Calculated properties

[r2SCAN+D3(BJ)] RuP3 (P-1, triclinic): volume = 15.1 Å³ per atom
[HSE] Ni6In2N (Fm-3m, cubic) (remark: doubtful: it includes the strain energy of another functional's geometry): formation energy = -0.12 eV per atom
[r²SCAN] Mg12RhIn3 (P4/mmm, tetragonal), Ga substitutional on In (site 2 of 2), 1 of 6 replaced: density of states within about 0.4 eV of the Fermi level = 0.406 states/eV per atom
[r²SCAN] HfTi3Si2C6 (P3m1, trigonal), neutral C monovacancy (site 4 of 6), 48-atom simulation cell, with respect to the elemental phases: formation energy = 2.30 eV
[SG4] Ag9PdCu6 (C2/m), far pair (remark: doubtful: it includes the strain energy of another functional's geometry): interaction energy of the pair (negative for attraction) = 0.011 eV
[PBEsol+D3(BJ)] MgCd4Se2Te3 (010) surface (Cm, monoclinic), thickness t = 6.7 Å: ionization potential = 5.41 eV
[r²SCAN] Ga5Al3As2Sb6 (Pm), neutral Ga-on-Sb antisite (site 6 of 6), 32-atom cell: mean outward shift of the defect site's first shell of neighbours = -0.128 Å, largest shift of a host atom = 0.155 Å
[HSE] LaPdMnGe2 (100) surface (I-4m2, tetragonal), thickness t = 4.2 Å (remark: doubtful): work function = 3.68 eV
[r²SCAN] La4HF3Cl8 (Imm2) (remark: doubtful: it includes the strain energy of another functional's geometry): energy of mixing from LaHCl2 and LaFCl2 in the P63/mmc structure = 2.052 meV/atom
[r2SCAN-L] Hf4Zr3Ti (Pmn21, orthorhombic), Nb substitutional on Zr (site 1 of 2), 1 of 12 replaced: density of states within about 0.4 eV of the Fermi level = 1.077 states/eV per atom
[r²SCAN] ZnAl2SnN4 (Pm), In substituting for Sn, 1 in 4: net spin moment of the cell = 1 μB, largest spin moment on one atom = 0.292 μB
[DD-r2SCANH] K2NaCoN6O12 (Fm-3), neutral H interstitial, 44-atom cell: calculated widest gap near the Fermi level = 4.566 eV, calculated gap between filled and empty levels = 4.566 eV, net spin moment of the cell = 1 μB, largest spin moment on one atom = 0.283 μB
[HSE] RaAs3 (C2/m, monoclinic), Rb substitutional on Ra, 1 of 8 replaced: density of states within about 0.4 eV of the Fermi level = 0.100 states/eV per atom
[HSE] Ag5PO4Te (P4/nmm, tetragonal), Bi substitutional on Te, 1 of 4 replaced: calculated widest gap near the Fermi level = 0.833 eV, calculated gap between filled and empty levels = 0.000 eV
[MVS] CsCl-type neptunium monotelluride: net magnetic moment = 2.35 μB per atom
[LDA] Ni3CuAl2 (P4/mmm, tetragonal), neutral Ni monovacancy (next to 8 Al and 6 Ni), 24-atom supercell (remark: doubtful: the average over energy may be far from the value at the Fermi level itself, and can even change the other way): density of states within about 0.4 eV of the Fermi level = 0.462 states/eV per atom